{"compound": "methylated amorphous SiO2 (a model of SiOCH), with 2.8 Si-CH3 and 1.4 OH per nm², carrying the product of O-H* + RuCpEt(CO)2 → O-RuEt(CO)2* + CpH", "system": "H2 adsorbed, 1.45 nm² cell, gas at 10 Pa", "method": "transition-state theory on rev-vdW-DF2//r2SCAN+rVV10", "remark": "not checked against measurements; one patch of a glass that a learned potential made; the adsorbed molecule has a nearly broken bond; the slab may have a lower form", "log10 of the equilibrium fractional coverage by the intact molecule, ignoring reactions (250 °C)": -11.5}
{"compound": "beta-SiC", "system": "calcium-for-carbon substitution (CaC)", "method": "DD-RSH-CAM", "remark": "this charge state isn't settled", "distance from the Ca atom to its nearest neighbour, Si (charge +1) [Å]": 2.44, "displacement of the Ca atom from the lattice site (charge +1) [Å]": 0.95, "distance from the Ca atom to its nearest neighbour, Si (charge 0) [Å]": 2.45, "displacement of the Ca atom from the lattice site (charge 0) [Å]": 0.92}
{"compound": "gas-phase dissociation SnMe3(OMe)⁻ → SnMe2(OMe) + CH3⁻", "method": "ωB97M-V//ωB97X-D3(BJ)", "remark": "not checked against measurements; the ion is at best metastable", "dissociation energy at 0 K [eV]": 2.53}
{"compound": "bare (0001) face of ruthenium", "system": "reaction Hf(NEtMe)4 → Hf(NEtMe)3* + NEtMe* (Hf(NEtMe)4 = tetrakis(ethylmethylamido)hafnium) at a full inhibitor layer of butylphosphonic acid (bound by BuPO3H2 → PC4H10O3* + ½ H2; 5.7 per nm²), less one molecule per cell,, 1.57 nm² surface unit cell, gas-phase pressure of 10 Pa", "method": "transition-state theory on r2SCAN+rVV10", "remark": "not checked against measurements; a surface atom is drawn up, over an unknown barrier; from a constrained structure, not a true saddle; the final products' energy is unknown; the reference layer relaxed to a lower form; with estimated vibrations", "log10 of the net rate per site in s⁻¹, ignoring competing reactions (150 °C)": -78.3, "log10 of the net rate per site in s⁻¹, ignoring competing reactions (250 °C)": -64.7, "log10 of the net rate per site in s⁻¹, ignoring competing reactions (350 °C)": -55.4}
{"compound": "an isolated pair of neutral Al and Nb atoms", "system": "lowest electronic state found, relative to the separate atoms", "method": "scalar-relativistic LDA", "remark": "not checked against measurements", "interaction energy (1.1 Å apart) [eV]": 65.57, "interaction energy (1.2 Å apart) [eV]": 41.96, "interaction energy (1.3 Å apart) [eV]": 26.80, "interaction energy (1.4 Å apart) [eV]": 17.15, "interaction energy (1.5 Å apart) [eV]": 10.64, "interaction energy (1.6 Å apart) [eV]": 6.267}
{"compound": "gas-phase ligand exchange Ni(acac)2 + BH3 → NiH(acac) + BH2OC(CH3)(CHC(CH3)(O))", "system": "acac: acetylacetonate", "method": "transition-state theory with Eckart tunneling on PW6B95-D3(BJ)//ωB97X-D3(BJ)", "remark": "not checked against measurements; a ground state's spin is unsure", "log10 of the rate constant in cm³ molecule⁻¹ s⁻¹ (100 °C, high-pressure limit)": -17.7, "log10 of the rate constant in cm³ molecule⁻¹ s⁻¹ (200 °C, high-pressure limit)": -16.8, "log10 of the rate constant in cm³ molecule⁻¹ s⁻¹ (300 °C, high-pressure limit)": -16.2, "log10 of the rate constant in cm³ molecule⁻¹ s⁻¹ (400 °C, high-pressure limit)": -15.8}
{"compound": "surface reaction CH₂CH_ads → CH₂_ads + CH_ads on Al₃Ti(110), Al termination", "method": "harmonic transition-state theory on rev-vdW-DF2", "remark": "this method missed its lab check on barriers", "log10 of the forward rate constant in s⁻¹ (200 °C)": 4.3, "log10 of the forward rate constant in s⁻¹ (300 °C)": 5.8, "log10 of the forward rate constant in s⁻¹ (400 °C)": 7.0, "log10 of the backward rate constant in s⁻¹ (300 °C, per site at unit coverages)": 3.9}
{"compound": "NiAl", "space_group": "Pm-3m, No. 221", "system": "freestanding 1.07 nm (111) film, 13 atomic planes, Al termination on each side, ordered H adsorption on the top surface at 7.1 atoms nm⁻², [10-1] transport at 300 K", "method": "r2SCAN", "remark": "not checked against measurements", "ballistic conductance per width [G₀/nm]": 10.5, "ballistic conductance per cross-sectional area [×10¹⁵ S/m²]": 0.758, "ratio to the bulk's ballistic conductance per area": 0.738, "ratio to the bulk's conductivity (at the same constant relaxation time)": 0.544, "ratio to the clean film's ballistic conductance (along the same crystal direction)": 1.11}
{"compound": "amorphous SiOCN with 11 at.% H (Si₄₀O₄₀N₁₈C₁₀H₁₄ model)", "system": "one N2 molecule, at one cell's bottleneck, in a ring of 9 Si, 2 C, 4 N and 3 O atoms, centred 1.93 Å from the nearest atom of the undisturbed glass, closest contact N to H 2.42 Å", "method": "r2SCAN on r2SCAN+rVV10 geometries", "remark": "not checked against measurements; the glass is a bond-switching model; for the intact gas, which may also react with the glass", "barrier to permeation (highest point of the easiest path through the glass, relative to the free gas) [eV]": 1.35, "barrier to diffusion (highest point of the easiest path through the glass, relative to the lowest site) [eV]": 1.46}
{"compound": "gas-phase reaction e + (AlF₃)2 → AlF₃ + AlF₃⁻ (dissociative attachment)", "method": "PBE0-D3(BJ)//ωB97X-D3(BJ)", "remark": "not checked against measurements", "thermochemical threshold energy at 0 K [eV]": 1.00}
{"compound": "fluorinated α-Al₂O₃(0001) with 10.2 F/nm²", "system": "reaction Al* + 3 F* + Zn(C2H5)2(g) → Al vacancy + AlF2(C2H5)(g) + ZnF(C2H5)(g) at a top Al atom (originally bonded to 3 F and 3 O), rebuilt surface structure, A_cell = 1.37 nm²", "method": "rev-vdW-DF2//r2SCAN+rVV10", "remark": "r2SCAN+rVV10 missed its lab check on which materials etch; the starting site has a lower form; the surface has many rebuilt forms, and lower ones may exist", "overall reaction energy per atom removed [eV]": 4.52}
{"compound": "the gas-phase dissociation Si(OMe)3(OiPr) → Si(OMe)2(OiPr) + OCH3", "method": "ωB97M-V//ωB97X-D3(BJ)", "remark": "not checked against measurements", "bond dissociation energy at 0 K [eV]": 5.36}